First-principles data

Ru(PF<sub>3</sub>)<sub>4</sub> adsorbed on the Ru(0001) surface was studied in rev-vdW-DF2 (remark: some starts fell apart, so it may be short-lived), where its minimum Ru-Ru bond length between adsorbate and surface equals 2.65 angstrom, its minimum adsorbate–surface P–Ru distance equals 2.34 angstrom, its minimum adsorbate–surface F–Ru distance equals 2.30 angstrom, its longest intra-adsorbate Ru-P bond length equals 2.44 angstrom and its longest intra-adsorbate F-P bond length equals 1.69 angstrom.